| Crystal | Symmetry | System | Functional | Remark | Result |
|---|---|---|---|---|---|
| Si4N4SO | Cm, No. 8 | neutral vacant Si site (Va_Si) (4-fold site), cell size N_atoms = 30 | revTPSS | doubtful | total magnetic moment per cell 4 μB |
| MnZn | Pm-3m | (110) surface, 10.4 Å film | GGA-PBEsol | - | mean density of states in a window of roughly ±0.2 eV centred on EF 0.784 states/eV per atom; spin polarisation near the Fermi level -57.21 %; largest on-site spin moment 3.363 μB |
| Hf3ZrSe6S2 | - | sheet | PBE0@PBE | - | E_vac − E_CBM 4.40 eV |
| Zn3Cd3S4Se2 | P3m1, No. 156 | As replacing S (As_S) (site 1 of 4), substituted fraction x = 1/12 | PBE+D3(BJ) | doubtful: it includes the strain energy of another functional's geometry | ΔE_sub 2.58 eV |
| GeSiP2 | Cm, No. 8 | isolated sheet, 1 monolayer | HSE06@PBE | - | E_vac − E_VBM 6.04 eV |
| Te3Se | Im-3m, No. 229 | - | PET-OMAD-S (machine-learned potential) | - | ΔHf 0.02 eV atom⁻¹ |
| V3TiO8 | Immm, No. 71 | - | HSE | - | largest on-site spin moment 0.838 μB |
| NiFeAs4 | R-3m, No. 166 | (11-20) slab, 4.1 Å thin film | rSCAN | doubtful | mean density of states in a window of roughly ±0.2 eV centred on EF 0.730 states/eV per atom |